{"compound": "gas-phase reaction RuO4 + Si(OOH)(OSiH3)3 → RuO3(OOSi(OSiH3)3)(OH)", "system": "second reactant: a molecular model of a hydroperoxide; surface modeled: silica", "method": "PBE0-D3(BJ)//ωB97X-D3(BJ)", "remark": "not checked against measurements; a species has a lower, rearranged form", "ΔH_rxn at 298 K [kJ mol⁻¹]": 60.4}